First-principles data

According to LAK on r2SCAN geometries, a Ga atom (bonded to 4 O at 1.80 to 1.88 Å) in amorphous mixed oxide of indium, gallium and zinc in the atomic proportions 1:4:1 (pristine structure from quench run 6) (remark: such values missed their lab check; a learned potential made the glass) has a quadrupole interaction constant C_Q of the ⁷¹Ga nucleus of -17.7 MHz.

At the HSE06 on r2SCAN geometries level, a Ga atom (bonded to 5 O; 3.04 Å from the defect) at an O vacancy holding two H (charge +2; as one H on metal and a hydroxyl; the missing O was bonded to 3 Ga; nearest metals Ga at 1.6 Å, Ga at 2.6 Å, Ga at 3.0 Å, Ga at 3.3 Å and Ga at 3.3 Å) in amorphous gallium-zinc oxide (5:1 Ga:Zn) (remark: such values missed their lab check; a learned potential made the glass) shows a quadrupole interaction constant C_Q of the ⁷¹Ga nucleus of -16.1 MHz.

At the LAK on r2SCAN geometries level, a Ga atom (bonded to 4 O; 3.89 Å from the defect) at an O vacancy (charge 0; the missing O was bonded to 1 In and 2 Ga; nearest metals Ga at 1.4 Å, In at 1.7 Å, Ga at 2.6 Å, Ga at 3.5 Å and Ga at 3.5 Å) in amorphous indium-gallium oxide (1:5 In:Ga) (remark: such values missed their lab check; a learned potential made the glass; includes a lasting rearrangement of the glass; the sign means little, as η is near 1) shows a quadrupole interaction constant C_Q of the ⁷¹Ga nucleus of 14.3 MHz.

According to LAK on r2SCAN geometries, a Ga atom (bonded to 4 O at 1.82 to 1.92 Å) (the higher in coupling of 2 such) in amorphous gallium-zinc oxide (2:1 Ga:Zn) (pristine structure from quench run 7) (remark: such values missed their lab check; a learned potential made the glass) has a quadrupole interaction constant C_Q of the ⁷¹Ga nucleus of -10.4 MHz.